DFT results

At the r2SCAN+rVV10 level, RbCl₅ (Cm) shows an effective mass of electrons in the layer plane of 4.3 m₀, an n-type DOS effective mass of 6.4 m₀, an effective density of states in the conduction band at 300 K of 4.1e+20 per cm³, an E_CB2 − E_CB1 of 0.45 eV, a m_h of 2.6 m₀ and a hole effective mass parallel to the layers of 1.9 m₀.